[r²SCAN+rVV10] AgSnF7 (P-1): volume = 13.6 Å³ per atom